[HSE06@PBE] Na3LiF4 in Pm-3m: calculated energy gap = 8.62 eV
[r²SCAN] Hf₂Zr₂CN₃ in R3m: density of electronic states g(E) within roughly 0.4 eV on either side of the Fermi level = 0.276 states/eV per atom
[PBEsol] MoFe₂Al in I4/mmm, Va_Al (q = 0) defect, 32-atom cell: density of electronic states g(E) within roughly 0.4 eV on either side of the Fermi level = 0.681 states/eV per atom, total magnetic moment per cell = 0.001 μ_B, maximum local spin moment = 0.891 μ_B
[LDA] Sn₂Si₃CGe₄ in Imm2, Al_Si defect (site 3 of 3), 1 in 9 (remark: doubtful: it includes the strain energy of another functional's geometry): substitution energy E_sub = 0.01 eV
[PBEsol] PtNiSi in F-43m, (110) surface, 9.7 Å film: density of electronic states g(E) within roughly 0.2 eV on either side of the Fermi level = 0.421 states/eV per atom
[PBEsol] Cd₃In in Pm3̄m: density of electronic states g(E) within roughly 0.4 eV on either side of the Fermi level = 0.333 states/eV per atom
[r²SCAN] MoWMn2Co4P4 in Pm (remark: doubtful: it includes the strain energy of another functional's geometry): formation enthalpy = -0.55 eV atom⁻¹
[PBEsol] CuCNSe in R3m, As_Se defect, 1 in 8: cell length a = 3.974 Å, unit-cell parameter c = 16.75 Å, mean distance between the dopant and the closest atom = 1.878 Å, volume change per atom = -0.661 %